First-principles data

Ca3SnN (space group Pm-3m) by r²SCAN -> Sn 5s orbital occupancy per atom 1.7, Sn 5s-band center vs. EF (occupied states) -6.49 eV, Sn 5p orbital occupancy per atom 4.1, Sn 5p-band center vs. EF (occupied states) -0.89 eV, N 2p orbital occupancy per atom 4.9, N 2p-band center vs. EF (occupied states) -1.33 eV
B-type Lu2Si2O7 by r²SCAN -> Lu 5d orbital occupancy per atom 1.1, centre of gravity of the occupied Lu 5d states with respect to the top of the valence band -3.37 eV, Lu 4f orbital occupancy per atom 14, centre of gravity of the occupied Lu 4f states with respect to the top of the valence band -2.05 eV, Si 3p orbital occupancy per atom 0.9, centre of gravity of the occupied Si 3p states with respect to the top of the valence band -4.50 eV
C19H13N3 (space group P-1) by r2SCAN+rVV10 -> C 2p orbital occupancy per atom 2.9, centre of gravity of the occupied C 2p states with respect to the top of the valence band -4.72 eV, H 1s orbital occupancy per atom 0.7, centre of gravity of the occupied H 1s states with respect to the top of the valence band -5.80 eV, N 2p orbital occupancy per atom 3.1, centre of gravity of the occupied N 2p states with respect to the top of the valence band -4.71 eV
Ca2Rh2Sn3 (space group C2/m) by r²SCAN -> Rh 4d orbital occupancy per atom 8.6, Rh 4d-band center vs. EF (occupied states) -2.46 eV, Sn 5s orbital occupancy per atom 1.5, Sn 5s-band center vs. EF (occupied states) -7.83 eV, Sn 5p orbital occupancy per atom 3.0, Sn 5p-band center vs. EF (occupied states) -3.19 eV
BaPdTeO6 (space group P312) by r²SCAN -> Ba 5p orbital occupancy per atom 5.9, centre of gravity of the occupied Ba 5p states with respect to the top of the valence band -10.41 eV, Pd 4d orbital occupancy per atom 7.9, centre of gravity of the occupied Pd 4d states with respect to the top of the valence band -3.44 eV, Te 5s orbital occupancy per atom 0.7, centre of gravity of the occupied Te 5s states with respect to the top of the valence band -9.31 eV
SrPd2SnBi (space group P4/nmm) by r²SCAN -> Pd 4d orbital occupancy per atom 9.4, Pd 4d-band center vs. EF (occupied states) -3.16 eV, Sn 5s orbital occupancy per atom 1.5, Sn 5s-band center vs. EF (occupied states) -7.53 eV, Sn 5p orbital occupancy per atom 2.9, Sn 5p-band center vs. EF (occupied states) -2.84 eV
La6GeAs3S2 (space group C2/m) by r2SCAN+rVV10 -> La 5d orbital occupancy per atom 1.9, La 4f orbital occupancy per atom 0.2, La 4f-band center vs. EF (occupied states) -2.00 eV, Ge 4s orbital occupancy per atom 1.4, Ge 4s-band center vs. EF (occupied states) -7.40 eV, Ge 4p orbital occupancy per atom 3.0
Al6Fe6Ca (space group Immm) by r²SCAN -> Fe 3d orbital occupancy per atom 6.8, Fe 3d-band center vs. EF (occupied states) -2.28 eV, Al 3p orbital occupancy per atom 2.4, Al 3p-band center vs. EF (occupied states) -3.28 eV